Computed values

formula; symmetry; case; functional; result
SnZrTe; P4/nmm; wavelength: 633, thickness: 10; r2SCAN+rVV10, from the optical spectrum; Drude plasma frequency 2.31 eV
Th(CN2)2; P4/mmm; -; r2SCAN; net spin moment 0.00 μB per atom
HTeO2F; P2_12_12_1; -; HSE06 with spin-orbit coupling; "fraction of the CBM spin texture along a single axis (HSE06) 100 %; HSE06 spin splitting at the conduction band minimum 68 meV; Eg (HSE06+SOC) 4.60 eV; valence-band-edge spin splitting calculated with HSE06 54 meV; HSE06 conduction-band-edge Rashba constant 0.43 eV Å; overall single-axis fraction of the CBM spin texture (HSE06) 86 %"
RaAc2Te3S3; Pmmn; wavelength: 1064, thickness: 10; r2SCAN; "red–green coordinate a* -6; b* component in CIE L*a*b* color space 55; chroma in the L*a*b* color space 55; flat-surface absorptance averaged over the solar spectrum 42 %; visible light transmittance of a film 10 nm thick 89 %; width of the spectral range with hyperbolic behavior 2.22 eV"
NaTlCl4; I41/a; -; r2SCAN; net spin moment 0.00 μB per atom
Ga2PbS4; I-4; -; r2SCAN; average volume per atom 24.3 Å^3/atom
CsTlTeS2; Cc; -; r2SCAN+rVV10; "volumetric mass density 5.51 g/cm³; energy relative to the most stable decomposition products 27 meV per atom; E_coh 3.01 eV atom⁻¹"
BiRuTh; F-43m; -; r2SCAN+rVV10; "volumetric mass density 11.68 g/cm³; energy relative to the most stable decomposition products 109 meV per atom; E_coh 5.66 eV atom⁻¹; density of states at the Fermi energy 1.40 per eV per atom"